Simulation summary

At the PBEsol+D3(BJ) level, Na4SiGeS4O2 (space group Cm, No. 8) shows an electron band mass of 0.42 m0.
According to SevenNet-0 (machine-learned potential), P substituting for C (site 3 of 4) in VSi3C4 (space group P3m1) (1 in 16) has a substitution energy E_sub of 1.28 eV.
At the PBEsol level, Hf2Ti2VN5 (space group Imm2) shows a crystallographic density Dx of 9.455 g/cm³, an average distance from each atom to its closest neighbor of 2.130 Å, a lattice constant a of 3.055 Å, a unit-cell parameter b of 4.332 Å, a lattice parameter c of 15.22 Å and an average distance from Hf to its 6 nearest neighbors of 2.180 Å.
At the PBE+D3(BJ) level, the (11-20) surface of Ga2AuBi3 (space group P6/mmm, No. 191) (t_film = 10.9 Å) (remark: doubtful: it includes the strain energy of another functional's geometry) shows a surface energy of 0.47 J/m².
According to MACE-MPA-0+D3(BJ) (machine-learned potential), the (10-10) surface of In3Al3P3Sb2As (space group P31m, No. 157) (t_film = 12.6 Å) has a surface energy of 0.44 J/m².
According to LDA, PbGeSe2 (space group P21/m, No. 11) has an E_f of -0.33 eV atom⁻¹.
According to r2SCAN, Nb substituting for Ta in Ta2O2F3 (space group C2/c) (1 in 8) (remark: doubtful: it includes the strain energy of another functional's geometry) has a substitution energy E_sub of -0.40 eV.
At the HSE03 level, the (11-20) surface of In3GaAlP5 (space group R3m, No. 160) (t_film = 4.0 Å) shows a theoretical minimum vertical band gap of 2.655 eV.
At the PBEsol level, Sr2PtAgAs2 (space group P-6m2, No. 187) shows a lattice constant a of 4.337 Å, a lattice parameter c of 8.729 Å, a crystallographic density Dx of 7.335 g/cm³, an average distance from each atom to its closest neighbor of 2.764 Å and a smallest interatomic separation of 2.504 Å.
According to r2SCAN, the (0001) surface of α-quartz BeF2 (space group P3121, No. 152) (t_film = 7.0 Å) has a VBM depth below vacuum of 10.19 eV.
According to PET-OMat-S (machine-learned potential), a neutral vacant S site (Va(S)) (site 4 of 7) in Mo3VS7Se (space group Cm, No. 8) (24-atom supercell, referenced to the pure elements) (remark: doubtful: it includes the strain energy of another functional's geometry) has a defect formation energy of 2.79 eV.
According to PBEsol, the (100) surface of GeSi2C2Sn (space group I-4m2, No. 119) (t_film = 6.9 Å) has a surface energy of 1.34 J/m².